Computed values

- CF(OH) + H3C–SiH3 insertion reaction: ωB97M-V (PySCF, def2-TZVPD, basis: def2-QZVPPD) ΔE‡_ins 107.16 kJ/mol, ΔEr -163.54 kJ/mol, singlet–triplet separation of the inserting reagent 250.19 kJ/mol
- substitutional Se on Ge site 8 of plane 5, with 1 Ge and 3 Si nearest neighbors, in wide sample 2 of an amorphous Ti0.50(Si,Ge)0.50 contact to Si0.5Ge0.5: PET-MAD (a learned potential, unrelaxed) segregation energy relative to the bulk -0.0404 eV
- Sb for Si in plane 4 (site 1, with 4 Si as neighbours) at a contact of amorphous Ti0.50Si0.50 on Si, sample 11: a tunnelling model on r2SCAN (VASP, relaxed) decimal logarithm of the specific contact resistivity in ohm cm² -9.47
- a Σ17(410) grain boundary in Cu with C in hole 3 and S for its tight atom: r2SCAN (our DFT code, relaxing) segregation energy per defect -0.901 eV, grain boundary energy -0.0915 J/m², excess volume ΔV/A 1.03 Å, specific GB resistivity γ 0.7355 fΩ m²
- boron impurity occupying silicon site 1 in plane 4, surrounded by 4 Si, at an amorphous Ti0.50Si0.50 contact on silicon (sample 6): r2SCAN (VASP, relaxed) segregation energy relative to the bulk -0.644 eV, change in electron Schottky barrier height 0.676 eV, change in volume relative to the undoped structure -11.0 Å3
- O hopping along Si⁰-Si³⁺-O at a Si(111)/SiO2 interface, model E (entry 33: Si-Si 2.43 Å, Si-O-Si 131°): PET-MAD (a learned potential) final-state energy relative to the initial state of the hop 6.56 eV, energy barrier for the hop 6.67 eV
- Se hopping along Si⁰-Si²⁺-O at a Si(001)/SiO2 interface, model B (entry 21: Si-Si 2.35 Å, Si-O-Si 142°) at -4.2% strain: PET-MAD (a learned potential) final-state energy relative to the initial state of the hop 2.34 eV, energy barrier for the hop 2.34 eV
- (10-11) ruthenium grain boundary containing a substitutional sulfur impurity at its compact site: PET-MAD (a learned potential) segregation energy per defect -0.586 eV, excess volume ΔV/A 0.828 Å
- (20-21) grain boundary in Ru with O at interstitial sites 1 and 2: r2SCAN (VASP, on a learned potential's structure, coarse mesh) segregation energy per defect -1.45 eV, grain boundary energy -0.941 J/m²
- O adlayer on a monolayer Os film atop Pt on Re(0001) under an imposed strain of -2%: r2SCAN (our DFT code) (remark: may be unconverged) Φ(1/4 ML) − Φ(clean) 0.01 eV
- sulfur migrating along Si⁰-Si¹⁺-SiH2, where SiH2 takes the place of the oxygen atom, at the interface between (111)-oriented silicon and SiO2 (structure E, entry no. 20, 2.30 Å Si-Si bond, 127° Si-O-Si angle): PET-MAD (a learned potential) final-state energy relative to the initial state of the hop -0.649 eV, energy barrier for the hop 1.49 eV
- Ga for Si in plane 5 (site 3, with 4 Si as neighbours) at a contact of amorphous Ti0.50Si0.50 on Si, sample 8: PET-MAD (a learned potential, unrelaxed) segregation energy relative to the bulk 0.0487 eV
- oxygen on the (110) face of niobium subjected to -2% strain: the mean of r2SCAN and BEEF-vdW adsorption energy of oxygen at a coverage of 1/4 ML -4.65 eV, differential O adsorption energy from 1/4 to 1/2 ML -4.45 eV, Φ(1/4 ML) − Φ(clean) -0.02 eV, out-of-plane O vibration frequency at 1/4 monolayer 473 cm⁻¹, energy to exchange the top two layers with adsorbed oxygen 0.00 eV per atom
- C at void site 1 (no neighbors) in the film of an a-Ti0.33Si0.67/Si contact (sample 2): PET-MAD (a learned potential, unrelaxed) segregation energy relative to the bulk 1.58 eV
- chemisorbed oxygen on W(110) dosed at 600 K with 2 L of O2: the mean of r2SCAN and BEEF-vdW differential O adsorption energy at the final coverage -4.15 eV, average adsorption energy per O atom -4.09 eV
- O hopping along Si²⁺-NH(for O)-Si⁴⁺ at a Si(001)/SiO2 interface, model B (across 22: Si-O-Si 151°): PET-MAD (a learned potential) formation energy referenced to the atom in crystalline Si 2.61 eV, energy barrier for the hop 1.23 eV
- Σ7 twist (111) grain boundary in Cu, second form, with its roomy atom taken out and its tight atom taken out: PET-MAD (a learned potential) segregation energy per defect 0.0545 eV, grain boundary energy 1.68 J/m², excess volume ΔV/A 0.789 Å
- a Σ3(112) grain boundary in Cu with C in hole 1 and C in hole 3 and its roomy atom taken out and its tight atom taken out: r2SCAN (our DFT code, relaxing) segregation energy per defect -0.483 eV, grain boundary energy 1.08 J/m², excess volume ΔV/A 1.43 Å, specific GB resistivity γ 1.341 fΩ m²
- W Σ17(530) GB with interstitial F (site 1), interstitial S (site 3) and a tight-site vacancy: r2SCAN (VASP, on a learned potential's structure, coarse mesh) segregation energy per defect -3.16 eV, grain boundary energy -0.463 J/m²
- Si⁰–Si²⁺–O pathway for silicon migration (entry 55, Si–Si distance of 2.37 Å and Si–O–Si angle of 148°) in model A of the interface between (001) silicon and SiO2: PET-MAD (a learned potential) final-state energy relative to the initial state of the hop -1.23 eV, energy barrier for the hop 0 eV
- S hopping along O-Si⁴⁺-S(for O) in amorphous SiO2, model A (around 144: Si-O-Si 174° and 131°): HSE06 (VASP, on relaxed structures) final-state energy relative to the initial state of the hop -2.36 eV, energy barrier for the hop 0.111 eV
- Pd hopping along Ge(for Si⁰)-Si³⁺-CH2(for O) at a Si(111)/SiO2 interface, model A (entry 45: Si-Si 2.36 Å, Si-O-Si 141°): PET-MAD (a learned potential) final-state energy relative to the initial state of the hop 1.07 eV, energy barrier for the hop 1.08 eV
- oxygen on V(110) at -4.95% strain: r2SCAN (VASP, free layers: 2, k points: 12, layers: 4) adsorption energy of oxygen at a coverage of 1/4 ML -5.16 eV, differential O adsorption energy from 1/4 to 1/2 ML -4.24 eV, O adsorption energy (θ = 1/2 → 1 ML) -3.07 eV
- (10-15) GB in Ru missing one atom each at its spacious site and its tight site: PET-MAD (a learned potential) segregation energy per defect -1.43 eV, grain boundary energy 2.43 J/m², excess volume ΔV/A 0.510 Å
- O adsorbed on monolayer Tc on Ir(111): PET-MAD (a learned potential) adsorption energy of oxygen at a coverage of 1/4 ML -4.44 eV, differential O adsorption energy from 1/4 to 1/2 ML -4.26 eV, O adsorption energy (θ = 1/2 → 1 ML) -3.97 eV, out-of-plane O vibration frequency at 1/4 monolayer 508 cm⁻¹
- P migration along O-Si⁴⁺-CH2 (CH2 substituting for O) at the Si(111)/SiO2 interface (model A, site 36, Si-O-Si angles 159° and 132°): HSE06 final-state energy relative to the initial state of the hop 0.0636 eV, energy barrier for the hop 2.90 eV
- SiHF + H3Si–PH2 insertion reaction: ωB97M-V (PySCF) complex binding energy 49.15 kJ/mol, ΔE‡_ins 19.10 kJ/mol, ΔEr -178.33 kJ/mol
- O_ads on Ni(111) covered with one monolayer of Be (strain = -4.5%): PET-MAD (a learned potential) adsorption energy of oxygen at a coverage of 1/4 ML -5.21 eV, differential O adsorption energy from 1/4 to 1/2 ML -5.28 eV, O adsorption energy (θ = 1/2 → 1 ML) -3.50 eV, out-of-plane O vibration frequency at 1/4 monolayer 505 cm⁻¹
- chemisorbed oxygen on Pt(111) dosed at 300 K with 100 L of O2: BEEF-vdW (VASP) differential O adsorption energy at the final coverage -0.955 eV, average adsorption energy per O atom -0.95 eV
- Ga dopant occupying Si site 1 in layer 3 of an amorphous Ti0.33(Si,Ge)0.67 contact to Si0.5Ge0.5 (1 Ge and 3 Si nearest neighbors, sample 3): r2SCAN (VASP, unrelaxed) segregation energy relative to the bulk 0.135 eV, change in electron Schottky barrier height 0.692 eV
- wide sample 4 of the Si/amorphous Ti0.50Si0.50 junction with Si replaced by P at site 8 of the film (coordination shell of 4 Ti and 5 Si): a tunnelling model on HSE06 + SOC decimal logarithm of the specific contact resistivity in ohm cm² -9.20
- Σ5(210) grain boundary in Co with C at interstitial site 1 (4-fold supercell): PET-OMATPES (a learned potential) segregation energy per defect -0.807 eV, grain boundary energy 1.26 J/m², excess volume ΔV/A 0.306 Å